Calculated properties

1T-TiTe2 [P-3m1, no. 164]; r2SCAN+D3(BJ); electronic DOS in a window of about ±0.2 eV centered on the Fermi energy 0.423 states/eV per atom; avg. Fermi velocity vF 4.037 10⁵ m/s
orthorhombic FeMnNb [Imma, no. 74]; GGA-PBEsol; electronic DOS in a window of about ±0.2 eV centered on the Fermi energy 1.276 states/eV per atom
hexagonal Ni7W [P-6m2, no. 187], [1-100] axis strained uniaxially by -3%; r²SCAN; electronic DOS in a window of about ±0.2 eV centered on the Fermi energy 0.918 states/eV per atom; strain energy Es 8.924 meV/atom; σ (uniaxial, tension positive) -8.493 GPa
orthorhombic TaW [Cmme, no. 67], fixed WMo cell; GGA-PBEsol; electronic DOS in a window of about ±0.2 eV centered on the Fermi energy 0.625 states/eV per atom
Ca2Au6In [Fm-3m]; LDA; electronic DOS in a window of about ±0.2 eV centered on the Fermi energy 0.267 states/eV per atom
monoclinic ZrHf2Se4Te2 [Cm, no. 8], external pressure of 4 GPa; r2SCAN+D3(BJ); electronic DOS in a window of about ±0.2 eV centered on the Fermi energy 0.120 states/eV per atom
tetragonal AgPtK5O2 [P4/mmm, no. 123]; GAM; electronic DOS in a window of about ±0.2 eV centered on the Fermi energy 0.938 states/eV per atom; G_VRH 11.32 GPa; polycrystalline Young's modulus (Hill) 28.47 GPa; c11 38.73 GPa; c12 5.72 GPa; c13 8.53 GPa
tetragonal CdAu3 [I4/mmm, no. 139]; HSE06; electronic DOS in a window of about ±0.2 eV centered on the Fermi energy 0.246 states/eV per atom; avg. Fermi velocity vF 15.48 10⁵ m/s
hexagonal Sn2In3PtSr3 [P-62m, no. 189]; GGA-PBEsol; electronic DOS in a window of about ±0.2 eV centered on the Fermi energy 0.381 states/eV per atom
MgLa2CoO6 [R-3]; PBEsol+SOC; electronic DOS in a window of about ±0.2 eV centered on the Fermi energy 0.557 states/eV per atom; maximum spin magnetic moment on a single atom 0.745 μB; highest atom-resolved orbital moment mL in absolute value 0.072 μB
rocksalt InTe, [111] axis strained uniaxially by -1.2%; r²SCAN; electronic DOS in a window of about ±0.2 eV centered on the Fermi energy 0.477 states/eV per atom; avg. Fermi velocity vF 9.519 10⁵ m/s; strain energy Es 0.608 meV/atom; σ (uniaxial, tension positive) -0.510 GPa
beta-USi2 [P6/mmm, no. 191], +3% isotropic strain within the (10-10) plane; PBEsol+SOC; electronic DOS in a window of about ±0.2 eV centered on the Fermi energy 1.861 states/eV per atom; maximum spin magnetic moment on a single atom 1.002 μB; highest atom-resolved orbital moment mL in absolute value 1.459 μB
Pd3In [Pm-3m], -0.8% uniaxial strain along [111]; HSE03; electronic DOS in a window of about ±0.2 eV centered on the Fermi energy 0.512 states/eV per atom; avg. Fermi velocity vF 5.395 10⁵ m/s
hexagonal SnTi2 [P6_3/mmc, no. 194]; MS1 (remark: doubtful: the average over energy may be far from the value at the Fermi level itself, and can even change the other way); electronic DOS in a window of about ±0.2 eV centered on the Fermi energy 0.487 states/eV per atom
Ag2IrBr6 [R-3], on the lattice of Ag2IrCl6; r2SCAN+D3(BJ); electronic DOS in a window of about ±0.2 eV centered on the Fermi energy 0.752 states/eV per atom; G_VRH 15.95 GPa; polycrystalline Young's modulus (Hill) 44.27 GPa; c11 91.86 GPa; c12 60.62 GPa; c13 52.20 GPa
rhombohedral AlNi2PtSc4 [R-3m, no. 166], under biaxial strain of -1.5% in the (0001) plane, other dimensions fixed; HSE06; electronic DOS in a window of about ±0.2 eV centered on the Fermi energy 0.496 states/eV per atom; strain energy Es 6.559 meV/atom; mean biaxial stress (tension positive) -4.195 GPa
orthorhombic Mo4TaZr [Cmmm, no. 65]; GGA-PBEsol; electronic DOS in a window of about ±0.2 eV centered on the Fermi energy 0.537 states/eV per atom
Hf3Pt [Pm-3n]; WC; electronic DOS in a window of about ±0.2 eV centered on the Fermi energy 1.133 states/eV per atom
tetragonal ZnFe6Ge [P4/mmm, no. 123]; HSE06 (remark: doubtful: it relaxed to a cell whose proportions differ from the given one's by over 8%); electronic DOS in a window of about ±0.2 eV centered on the Fermi energy 0.380 states/eV per atom; spin polarisation near the Fermi level -34.76 %; maximum spin magnetic moment on a single atom 3.090 μB
α-MoB, [001] axis strained uniaxially by -4.5%; GGA-PBEsol; electronic DOS in a window of about ±0.2 eV centered on the Fermi energy 0.329 states/eV per atom; strain energy Es 34.48 meV/atom; σ (uniaxial, tension positive) -25.02 GPa
Rh2CuAl [P2/m]; OFR2; electronic DOS in a window of about ±0.2 eV centered on the Fermi energy 0.604 states/eV per atom
monoclinic LiS8 [Cm, no. 8], external pressure of 1.5 GPa; r²SCAN; electronic DOS in a window of about ±0.2 eV centered on the Fermi energy 0.195 states/eV per atom
trigonal Zr3S3Se2Te [P3m1, no. 156], +1.6% isotropic strain within the (0001) plane; vdW-DF-C09; electronic DOS in a window of about ±0.2 eV centered on the Fermi energy 0.227 states/eV per atom
rhombohedral Cu3Co2Mo3 [R32, no. 155]; GGA-PBEsol; electronic DOS in a window of about ±0.2 eV centered on the Fermi energy 0.984 states/eV per atom; G_VRH 63.24 GPa; polycrystalline Young's modulus (Hill) 172.7 GPa; c11 294.8 GPa; c12 165.3 GPa; c13 171.6 GPa